Computed values

Compound  Functional  Result
10-µm-thick wurtzite GaN drift layer doped at 6×10¹⁵ cm⁻³  PBE bands corrected to HSE06 with PBE electron-phonon scattering, in energy-diffusion and device equations  reverse breakdown voltage 1380 V; peak electric field at breakdown 1.97 MV/cm
10 um, 1E16/cm3 doped 3C-SiC drift region  VASP (PBE)  reverse breakdown voltage 377 V; v_drift of electrons at breakdown 1.44 10⁷ cm/s; hole impact-ionization threshold E_th 2.65 eV